Computed values

According to HSE06 ΔSCF on r²SCAN+rVV10 geometries, an N atom (bonded to H, N and C) of intact adsorbed benzotriazole on bare Si(100) slab with p(2×2) dimer buckling (surface concentration Γ = 0.85 nm⁻²) (remark: not checked against measurements; less sure, as electrons probably drifted into a level that the hole pulls down) has a core-level N 1s binding-energy shift (relative to N bonded to H, C and N in gaseous benzotriazole) of 0.10 eV. At the HSE06 on r²SCAN geometries level, an O atom (bonded to 3 In and 1 Zn; 2.75 Å from the defect) at an O vacancy (charge 0; the missing O was bonded to 2 In and 2 Zn; nearest metals In at 1.7 Å, Zn at 1.8 Å, In at 2.4 Å, Ga at 3.0 Å and Zn at 3.5 Å) in amorphous InGaZnO4 (remark: such values missed their lab check; a learned potential made the glass; includes a lasting rearrangement of the glass) shows a quadrupole coupling C_Q of ¹⁷O of 4.27 MHz. At the DFT (r2SCAN) level, a Zn atom (bonded to 4 O; 3.83 Å from the defect) at an O vacancy (charge +2; the missing O was bonded to 2 Ga and 1 Zn; nearest metals Ga at 1.7 Å, Zn at 1.9 Å, Ga at 1.9 Å, Zn at 3.3 Å and In at 3.3 Å) in amorphous In-Ga-Zn-O (In:Ga:Zn = 1:1:2) (remark: not checked against measurements; a learned potential made the glass; the structure isn't a minimum in HSE06; includes a lasting rearrangement of the glass; without the cell's charged background, about 0.2 eV higher per unit of positive charge; with the core hole its sign may differ) shows an initial-state Zn 1s binding-energy shift (relative to its element's mean in the defect-free film) of 0.07 eV and an initial-state Zn 1s binding-energy shift (relative to the same atom without the defect) of 0.32 eV. At the RPA@PBEsol//r²SCAN+rVV10 level, the HfCl₄ adsorbate on a (111) diamond face whose top carbon atoms each carry one hydrogen atom (not dissociated, surface concentration 1.14E14 cm-2) (remark: not checked against measurements) shows an adsorption energy (negative if bound) of -0.30 eV. According to harmonic transition-state theory on rev-vdW-DF2, the reaction SiHF2* → SiF2* + H* on Si-terminated C49-TiSi2(021) (axes a < c < b) (remark: this method missed its lab check on barriers; the barrier may be too low, as DFT didn't follow the whole path) has a log10 of the forward rate constant in s⁻¹ (200 °C) of 8.3, a log10 of the forward rate constant in s⁻¹ (300 °C) of 9.1, a log10 of the forward rate constant in s⁻¹ (400 °C) of 9.7 and a log10 of the backward rate constant in s⁻¹ (300 °C, per site at unit coverages) of 6.6. At the ωB97M-V//ωB97X-D3(BJ) level, the gas-phase ion-pair formation e⁻ + LaCl2(NEtMe) → LaCl(NEtMe)⁺ + Cl⁻ + e⁻ (remark: not checked against measurements) shows a thermochemical threshold energy at 0 K of 6.91 eV. According to RPBE//rev-vdW-DF2, the reaction acac* + H2O* → Hacac* + OH* on Mo(110) (Hacac: acetylacetone (enol), acac: acetylacetonate) (remark: not checked against measurements) has a reaction energy (each species adsorbed separately) of 0.09 eV. At the HSE06-D3(BJ)//r²SCAN+rVV10 level, the ligand transfer O* + SF4 → O-SF3* + F*, which hands F to a top Zn atom (originally bonded to 3 O) on wurtzite-type ZnO(101̄0), clean surface (1.34 nm^2 surface supercell) (remark: not checked against measurements) shows an activation barrier (from the adsorbed state) of 0.03 eV, a transition-state energy (relative to the separated reactants) of -1.24 eV, a reverse barrier of 0.07 eV and an overall barrier (largest rise from any state to a later one) of 0.03 eV.